Calculated properties

Formula; Symmetry; Case; Functional; Remark; Eigenvalue of A(²⁹Si) closest to zero [MHz]; Intermediate-magnitude principal value of the ²⁹Si hyperfine tensor [MHz]; Largest-magnitude principal value of the ²⁹Si hyperfine tensor [MHz]
3C-SiC; F-43m; boron at the silicon position (BSi), 3C polytype, charge 0, spin 1/2, about C3v symmetry, nucleus: Si with 4 C at 1.86 to 1.90 Å, 1.86 Å from the atom with the most spin, mean of 3 alike; HSE06; the isotropic part lacks core polarization; 25.9; 26.4; 28.2
diamond cubic Si; -; hydrogen–iron defect pair (H_i–Fe_i), charge 0, spin 3/2, about Cs symmetry, nucleus: Si with 3 Si at 2.36 to 2.42 Å and 1 Fe at 2.44 Å, 2.44 Å from the atom with the most spin; HSE06; the isotropic part lacks core polarization; -14.4; -15.0; -28.3